Crystal  Space group  Case  Theory  Strain energy per atom [meV atom⁻¹]  σ (uniaxial, tension positive) [GPa]
AlGaN2  #156  +3.6% axial strain in the [1-100] direction  PBE+D3(BJ)  12.67  10.45